DFT results

* NaAgHgO2 (space group I4mm): MACE-MPA-0 (machine-learned potential) G_H 19.19 GPa, Hill Young's modulus E_H 51.04 GPa, C11 86.87 GPa, C12 41.20 GPa, C13 23.83 GPa, C33 98.44 GPa
* SnSSe, atomically thin sheet, using the PtSSe cell parameters: HSEsol ionization energy 6.41 eV